First-principles data

DFT (r2SCAN) run on hexagonal Mn6 Si6 Tm1(11-20) surface in P6/mmm finished: specific surface energy = 1.90 J m⁻²
r2SCAN, from the optical spectrum run on Sb3Se4 in R-3m finished: ωp,intra = 3.83 eV